DFT results

Ruddlesden–Popper cesium tetrachlorocadmate, (100) surface plane, t<sub>film</sub> = 5.4 Å / DFT (PBE) / surface energy σ 0.1 J/m²
GaAlAsSb (space group Pmm2, No. 25) / TPSS / calculated max. energy gap near E<sub>F</sub> 0.245 eV / calculated gap between the highest occupied and lowest unoccupied levels 0.245 eV
wurtzite BeO (space group P63mc), (11-20) surface, 8.1 Å film / DFT (PBE) (remark: doubtful: it includes the strain energy of another functional's geometry) / surface energy σ 1.8 J/m²
In<sub>5</sub>P<sub>2</sub>As<sub>3</sub> (space group Imm2, No. 44), neutral V<sub>In</sub> defect (next to 4 As), 30-atom simulation cell / DFT (PBE) / average outward relaxation of the first-neighbor shell around the defect -0.360 angstrom / greatest distance moved by any host atom 0.396 angstrom